First-principles data

crystal  case  functional  remark  bond dissociation energy at 0 K [eV]
unimolecular decomposition of MoBr2(CO)(g) to MoBr(CO)(g) and Br(g)  -  r²SCAN-D4//ωB97X-D3(BJ)  not checked against measurements  3.05
unimolecular gas-phase decomposition of Mo(C4H6)(CO)4 to Mo(C4H6)(CO)3 + CO  ligand: butadiene  B2GP-PLYP-D3(BJ)//ωB97X-D3(BJ)  not checked against measurements  1.42
the gas-phase dissociation ZnCl(OEt) → ZnCl + OEt  -  B2GP-PLYP-D3(BJ)//ωB97X-D3(BJ)  not checked against measurements; a structure keeps a stray imaginary mode  3.52
the gas-phase dissociation TaF5(py) → TaF5 + pyridine  py: pyridine  PBE0-D3(BJ)//ωB97X-D3(BJ)  not checked against measurements  1.39
the gas-phase dissociation SnCl3(NiPr2) → SnCl2(NiPr2) + Cl  -  B2GP-PLYP-D3(BJ)//ωB97X-D3(BJ)  not checked against measurements  3.26
gas-phase dissociation Sn(NHMe)(NEtMe) → Sn(NHMe) + NEtMe  -  ωB97M-V//ωB97X-D3(BJ)  not checked against measurements  2.60
unimolecular decomposition of MoF4Cl(g) to MoF4(g) and Cl(g)  -  B2GP-PLYP-D3(BJ)//ωB97X-D3(BJ)  not checked against measurements  2.68
the gas-phase dissociation AlH2(NEt2) → AlH2 + NEt2  -  PBE0-D3(BJ)//ωB97X-D3(BJ)  not checked against measurements  3.78